{"formula": "indium gallium zinc oxide (ZnInGaO4)", "sg": "R3m", "case": "Nb_{Zn} center, ordered model, charge +3, no free-carrier scattering, 1e20 defects/cm³, 300 K, relaxation-time approximation", "xc": "PBEsol (partly with r²SCAN force constants) + T-matrix and Boltzmann transport", "remark": "the same calculation in r2SCAN missed its lab check on dopants that give free carriers; the defect's scattering is probably a little low; the real, disordered material conducts heat much less well", "phonon frequency (below which 50% of the heat is carried) [THz]": 1.3, "phonon mean free path (below which 50% of the heat is carried) [nm]": 240}
{"formula": "otherwise hydrogen-terminated Si(001) 2x1 surface", "case": "reaction AsH3(g) → AsH2* + H* (dissociative adsorption) at neighbouring atoms of two dimers in one row (bare Si and bare Si), 2.36 nm² cell", "xc": "r²SCAN+rVV10", "length of the new As-Si bond in the product [Å]": 2.38, "length of the new H-Si bond in the product [Å]": 1.49}
{"formula": "aqueous [Co(C2O4)(H2O)4]", "case": "octahedral, quartet, ligand bound by 2 carboxyl O; ligand, in any protonation state: oxalate", "xc": "B3LYP-D4/C-PCM with no outer waters", "O-H bond length of the most positive H [Å]": 0.971, "zero-point energy [kJ/mol]": 322.8, "coordination number of Co": 6}
{"formula": "a free-standing (0001) film of 6 cation layers cut from wurtzite (P63mc) ZnO", "case": "2×2 cell, with 2 × (NH2⁻ added on the positive face and H⁺ added on the negative face) per 36 Å² cell", "xc": "r²SCAN+rVV10", "remark": "not checked against measurements; sensitive to the arrangement of H", "vacuum level at the polarization's positive face minus that at its negative face [eV]": -0.20}
{"formula": "reaction Co(CH3CH(CH3)NCHCNCH(CH3)CH3)(iPr-dad)* → Co(iPr-dad)* + CH3CH(CH3)NCHCNCH(CH3)CH3* on Co/Si-terminated CoSi(100)", "case": "iPr-dad: 1,4-diisopropyl-1,4-diazabutadiene", "xc": "rev-vdW-DF2", "remark": "the saddle has no imaginary mode on a rigid slab; close to its periodic image, so may depend on the cell's size; the barrier may be too low, as DFT didn't follow the whole path", "Co-N distance in the transition state (breaking bond) [Å]": 2.77, "net Bader charge on the adsorbate in the transition state [e]": -1.85, "zero-point correction to the forward barrier [eV]": -0.03}
{"formula": "BN", "sg": "F-43m", "case": "interstitial Ni, neutral, 1e20 defects/cm³", "xc": "HSE06 (partly with r²SCAN force constants) + T-matrix and Boltzmann transport", "remark": "the same calculation in r2SCAN missed its lab check", "lattice thermal conductivity at 300 K (with only the defect's force-constant change, as if it had no mass) [W/(m K)]": 256}
{"formula": "two-atom system of uncharged Mn and La in free space", "case": "lowest electronic state found, head-on collision, by centre-of-mass energy", "xc": "scalar-relativistic ωB97M-V", "remark": "not checked against measurements", "distance of closest approach (at 1 eV) [Å]": 1.870, "distance of closest approach (at 3 eV) [Å]": 1.717, "distance of closest approach (at 10 eV) [Å]": 1.513, "distance of closest approach (at 30 eV) [Å]": 1.306, "distance of closest approach (at 100 eV) [Å]": 1.065, "distance of closest approach (at 300 eV) [Å]": 0.850}
{"formula": "free-standing (001) slab of polar orthorhombic (Pca21) HfO2 with 3 cation layers", "case": "polar axis c, with 2 H2O taken up on each face and 1 × (H⁺ taken off on the positive face and H⁺ added on the negative face) per 26 Å² cell", "xc": "r²SCAN+rVV10", "remark": "not checked against measurements", "polar displacement in the film's middle as a share of the bulk's (along the bulk's direction) [%]": 106, "polar displacement of the cations relative to the anions in the film's middle (in-plane magnitude) [Å]": 0.035, "polar displacement of the cations relative to the anions in the film's middle (toward the positive face) [Å]": 0.306}